DFT-r2SCAN run on Y4Ni3Ga (Pmm2) finished: unscreened free-electron (Drude) plasma energy = 3.02 eV, lowest of the three principal unscreened plasma energies = 1.68 eV, lowest plasmon energy = 13.35 eV, localized surface plasmon resonance quality factor −ε1/ε2 at 633 nm = 0.29, percentage of solar radiation absorbed by an opaque slab = 39 %, VLT (10 nm film) = 28 %
DFT-r2SCAN run on Y2CoPtSi4 (Amm2) finished: unscreened free-electron (Drude) plasma energy = 4.67 eV, lowest of the three principal unscreened plasma energies = 2.69 eV, lowest plasmon energy = 17.34 eV, percentage of solar radiation absorbed by an opaque slab = 44 %, VLT (10 nm film) = 30 %, width of the hyperbolic region = 0.00 eV
r²SCAN+rVV10 run on Sc3Te4 (Pbam) finished: unscreened free-electron (Drude) plasma energy = 2.09 eV, lowest of the three principal unscreened plasma energies = 1.69 eV, lowest plasmon energy = 16.69 eV, percentage of solar radiation absorbed by an opaque slab = 67 %, VLT (10 nm film) = 40 %, width of the hyperbolic region = 0.12 eV
DFT-r2SCAN run on La3Cu2Ag4 (C2/m) finished: unscreened free-electron (Drude) plasma energy = 4.53 eV, lowest of the three principal unscreened plasma energies = 3.80 eV, lowest plasmon energy = 10.81 eV, localized surface plasmon resonance quality factor −ε1/ε2 at 633 nm = 1.3, percentage of solar radiation absorbed by an opaque slab = 32 %, VLT (10 nm film) = 45 %
DFT-r2SCAN run on Y2Pt3Si5 (Ibam) finished: unscreened free-electron (Drude) plasma energy = 2.95 eV, lowest of the three principal unscreened plasma energies = 2.12 eV, lowest plasmon energy = 17.94 eV, percentage of solar radiation absorbed by an opaque slab = 48 %, VLT (10 nm film) = 27 %, width of the hyperbolic region = 0.00 eV
DFT-r2SCAN run on YNi4Al (F-43m) finished: unscreened free-electron (Drude) plasma energy = 3.36 eV, lowest plasmon energy = 14.77 eV, localized surface plasmon resonance quality factor −ε1/ε2 at 633 nm = 0.54, percentage of solar radiation absorbed by an opaque slab = 38 %, VLT (10 nm film) = 33 %, average imaginary part of the interband relative permittivity (800–2500 nm) = 54
DFT-r2SCAN run on Ir2CuZn8 (Immm) finished: unscreened free-electron (Drude) plasma energy = 5.31 eV, lowest of the three principal unscreened plasma energies = 4.38 eV, lowest plasmon energy = 14.83 eV, localized surface plasmon resonance quality factor −ε1/ε2 at 633 nm = 0.44, percentage of solar radiation absorbed by an opaque slab = 35 %, VLT (10 nm film) = 25 %
DFT-r2SCAN run on Y4Ir3Ag (R-3m) finished: unscreened free-electron (Drude) plasma energy = 4.57 eV, lowest plasmon energy = 10.62 eV, localized surface plasmon resonance quality factor −ε1/ε2 at 633 nm = 0.47, percentage of solar radiation absorbed by an opaque slab = 40 %, VLT (10 nm film) = 39 %, width of the hyperbolic region = 0.00 eV
r²SCAN+rVV10 run on Y8SiTe4S3 (R-3m) finished: unscreened free-electron (Drude) plasma energy = 3.18 eV, lowest of the three principal unscreened plasma energies = 2.09 eV, lowest plasmon energy = 16.49 eV, percentage of solar radiation absorbed by an opaque slab = 55 %, VLT (10 nm film) = 47 %, width of the hyperbolic region = 0.67 eV
DFT-r2SCAN run on Sc6PdCu5 (Cmmm) finished: unscreened free-electron (Drude) plasma energy = 4.57 eV, lowest of the three principal unscreened plasma energies = 4.35 eV, lowest plasmon energy = 12.82 eV, localized surface plasmon resonance quality factor −ε1/ε2 at 633 nm = 0.58, percentage of solar radiation absorbed by an opaque slab = 39 %, VLT (10 nm film) = 55 %
DFT-r2SCAN run on V5Re4 (I4/mmm) finished: unscreened free-electron (Drude) plasma energy = 5.76 eV, lowest of the three principal unscreened plasma energies = 5.61 eV, lowest plasmon energy = 15.93 eV, percentage of solar radiation absorbed by an opaque slab = 39 %, VLT (10 nm film) = 17 %, width of the hyperbolic region = 0.00 eV
r²SCAN+rVV10 run on LaY6Se8 (Fm-3m) finished: unscreened free-electron (Drude) plasma energy = 4.14 eV, lowest plasmon energy = 2.03 eV, energy width of the transparent range above the plasmon = 0.00 eV, localized surface plasmon resonance quality factor −ε1/ε2 at 633 nm = 0.31, percentage of solar radiation absorbed by an opaque slab = 46 %, VLT (10 nm film) = 85 %
DFT-r2SCAN run on Ti2Ir3In (P4/mmm) finished: unscreened free-electron (Drude) plasma energy = 4.21 eV, lowest of the three principal unscreened plasma energies = 4.04 eV, lowest plasmon energy = 12.34 eV, percentage of solar radiation absorbed by an opaque slab = 43 %, VLT (10 nm film) = 17 %, width of the hyperbolic region = 0.00 eV
DFT-r2SCAN run on Ti4NbAl3 (P4/mmm) finished: unscreened free-electron (Drude) plasma energy = 2.19 eV, lowest of the three principal unscreened plasma energies = 1.66 eV, lowest plasmon energy = 16.83 eV, percentage of solar radiation absorbed by an opaque slab = 41 %, VLT (10 nm film) = 18 %, width of the hyperbolic region = 0.00 eV
DFT-r2SCAN run on Sc3Ni7Cu2 (R-3m) finished: unscreened free-electron (Drude) plasma energy = 2.81 eV, lowest of the three principal unscreened plasma energies = 2.64 eV, lowest plasmon energy = 9.94 eV, localized surface plasmon resonance quality factor −ε1/ε2 at 633 nm = 0.44, percentage of solar radiation absorbed by an opaque slab = 34 %, VLT (10 nm film) = 23 %
DFT-r2SCAN run on Ca2Cu5Au5 (Pmmm) finished: unscreened free-electron (Drude) plasma energy = 5.93 eV, lowest of the three principal unscreened plasma energies = 4.83 eV, localized surface plasmon resonance quality factor −ε1/ε2 at 633 nm = 0.99, percentage of solar radiation absorbed by an opaque slab = 30 %, VLT (10 nm film) = 39 %, width of the hyperbolic region = 0.00 eV
DFT-r2SCAN run on La6PdAg (I4/mmm) finished: unscreened free-electron (Drude) plasma energy = 2.98 eV, lowest of the three principal unscreened plasma energies = 2.89 eV, lowest plasmon energy = 9.71 eV, localized surface plasmon resonance quality factor −ε1/ε2 at 633 nm = 0.35, percentage of solar radiation absorbed by an opaque slab = 37 %, VLT (10 nm film) = 23 %
DFT-r2SCAN run on Rh4Ir3Cu (C2/m) finished: unscreened free-electron (Drude) plasma energy = 4.37 eV, lowest of the three principal unscreened plasma energies = 4.31 eV, localized surface plasmon resonance quality factor −ε1/ε2 at 633 nm = 0.89, percentage of solar radiation absorbed by an opaque slab = 20 %, VLT (10 nm film) = 9 %, width of the hyperbolic region = 0.00 eV
DFT-r2SCAN run on YScAg (I4mm) finished: unscreened free-electron (Drude) plasma energy = 3.43 eV, lowest of the three principal unscreened plasma energies = 2.13 eV, lowest plasmon energy = 11.78 eV, percentage of solar radiation absorbed by an opaque slab = 45 %, VLT (10 nm film) = 27 %, width of the hyperbolic region = 0.00 eV
DFT-r2SCAN run on LaScNi2Si4 (Amm2) finished: unscreened free-electron (Drude) plasma energy = 4.35 eV, lowest of the three principal unscreened plasma energies = 3.43 eV, lowest plasmon energy = 15.99 eV, percentage of solar radiation absorbed by an opaque slab = 46 %, VLT (10 nm film) = 25 %, width of the hyperbolic region = 0.00 eV
DFT-r2SCAN run on ScMo2 (P63/mmc) finished: unscreened free-electron (Drude) plasma energy = 4.89 eV, lowest of the three principal unscreened plasma energies = 3.71 eV, lowest plasmon energy = 10.21 eV, localized surface plasmon resonance quality factor −ε1/ε2 at 633 nm = 0.45, percentage of solar radiation absorbed by an opaque slab = 33 %, VLT (10 nm film) = 20 %
DFT-r2SCAN run on Au6GaSb2 (C2/m) finished: unscreened free-electron (Drude) plasma energy = 4.67 eV, lowest of the three principal unscreened plasma energies = 4.36 eV, lowest plasmon energy = 9.72 eV, localized surface plasmon resonance quality factor −ε1/ε2 at 633 nm = 0.72, percentage of solar radiation absorbed by an opaque slab = 28 %, VLT (10 nm film) = 19 %
DFT-r2SCAN run on Ti2Ta2Zn (Fmmm) finished: unscreened free-electron (Drude) plasma energy = 4.59 eV, lowest of the three principal unscreened plasma energies = 2.88 eV, lowest plasmon energy = 17.75 eV, localized surface plasmon resonance quality factor −ε1/ε2 at 633 nm = 0.13, percentage of solar radiation absorbed by an opaque slab = 37 %, VLT (10 nm film) = 28 %
DFT-r2SCAN run on Y4Ga2O (I4/mmm) finished: unscreened free-electron (Drude) plasma energy = 1.63 eV, lowest of the three principal unscreened plasma energies = 1.46 eV, lowest plasmon energy = 12.87 eV, percentage of solar radiation absorbed by an opaque slab = 48 %, VLT (10 nm film) = 35 %, width of the hyperbolic region = 0.00 eV